Computed values

Formula  Case  Theory  Remark  Adsorption energy ΔE_ads (exothermic negative) [eV]
Si₂H₆(ads) on (Ni,Si)-terminated NiSi(111) (Si precoverage = 2.6 atoms/nm²)  cell cross-section 1.16 nm^2  optB88-vdW//rev-vdW-DF2  the same calculation in rev-vdW-DF2 missed its lab check on clean surfaces  -0.47